Computed values

* t-BaTiO₃(001) (space group P4mm) between TiC(001) electrodes in short circuit, 16 cation planes thick, ending in TiO2 below and BaO above, rock-salt TiC strained to fit the film, abrupt single-domain model, polarized toward the top interface: TASK on r²SCAN+rVV10 geometries (remark: the same calculation in HSE06 missed its lab check; the electrode is strained by up to 8.2%) Schottky barrier for electrons ΦBn (P away from the contact) 0.86 eV, n-type Schottky barrier with polarisation pointing towards the interface 0.44 eV, hole injection barrier at the electrode from which the polarization points away 1.76 eV, EF − EV at the interface that the polarisation points towards 2.18 eV
* short-circuited W(111)/ZrO₂(111)/W(111) capacitor with the film in the ferroelectric Pca2_1 phase, body-centred cubic W strained onto a film of 6 cation planes, atomically abrupt contacts, single-domain state, zero of polarisation at cubic fluorite: RPBE on r²SCAN+rVV10 geometries (remark: the same calculation in HSE06 missed its lab check; the electrode is strained by up to 7.2%) Schottky barrier for electrons ΦBn (P away from the contact) 0.72 eV, n-type Schottky barrier with polarisation pointing towards the interface 0.88 eV, hole injection barrier at the electrode from which the polarization points away 3.24 eV, EF − EV at the interface that the polarisation points towards 3.09 eV
* a shorted capacitor of polar (Pca21) Hf0.5Zr0.5O2 (001) between Ru(0001) electrodes, 8 cation planes thick, ordered alloy, hcp Ru strained to fit the film, abrupt single-domain model, polarization counted from cubic fluorite: r²SCAN+rVV10 (remark: the same calculation in HSE06 missed its lab check; the electrode is strained by up to 5.9%) Schottky barrier for electrons ΦBn (P away from the contact) 2.14 eV, n-type Schottky barrier with polarisation pointing towards the interface 2.35 eV, hole injection barrier at the electrode from which the polarization points away 2.48 eV, EF − EV at the interface that the polarisation points towards 2.27 eV
* short-circuited NiSi₂(111)/Al₀.₆₇Sc₀.₃₃N(0001)/NiSi₂(111) capacitor with a wurtzite film and Si-terminated electrodes, 8 cation planes thick, ordered alloy with zigzag chains of the rarer cation, fluorite-type NiSi2 strained to fit the film, abrupt single-domain model: RPBE on r²SCAN+rVV10 geometries (remark: the same calculation in HSE06 missed its lab check) Schottky barrier for electrons ΦBn (P away from the contact) 1.06 eV, n-type Schottky barrier with polarisation pointing towards the interface 1.16 eV, hole injection barrier at the electrode from which the polarization points away 1.89 eV, EF − EV at the interface that the polarisation points towards 1.79 eV